Simulation summary

DFT (r2SCAN) gives the TlHf2C(10-10) surface [P63/mmc, No. 194] (film 8.6 angstroms in thickness) an average nearest-neighbor distance of 2.440 Å, a film thickness t from the outermost nuclear positions of 8.189 Å and a minimum distance between any two atoms of 2.176 Å.
MACE-MPA-0 (machine-learned potential) predicts that the V_Au^0 defect (14-fold site) in Au4Ti3 [I4/mmm, No. 139] (35-atom simulation cell, Au-rich chemical potentials) has a ΔE_f of 1.7 eV.
r2SCAN+SOC predicts that the C_i^0 defect in Au5Ca4Si3 [Cm, No. 8] (pure-element reservoirs, 36-atom supercell) (remark: doubtful: it includes the strain energy of another functional's geometry) has a ΔE_f of 1.5 eV.
DFT (PBEsol) predicts that the Cl_B defect in Cr2B [I4/mcm, No. 140] (1 out of 8) has a substitution energy of 3.9 eV.
rev-vdW-DF2 predicts that montroydite (HgO) [Pnma] has an enthalpy of formation of -0.4 eV/atom. Measurements on it find a formation enthalpy of -21.7 kcal/mol (montroydite, red form).
hybrid DFT (HSE06) predicts that the V_Co^0 defect (12-fold site) in ZrCo6Si4 [P-6m2, No. 187] (33-atom supercell) has a DOS within ~0.4 eV of E_F of 0.253 states/eV per atom.
PBEsol+DMFT gives PtFe4Hf [F-43m, No. 216] a largest lasting magnetic moment of any d shell in the paramagnetic regime of 1.404 μB and a maximum instantaneous local moment of a d shell of 2.171 μB.
MACE-MPA-0 (machine-learned potential) predicts that Sn substituting for Nb in CrNbCN [R3m] (1 in 7) has a substitution energy of 4.5 eV.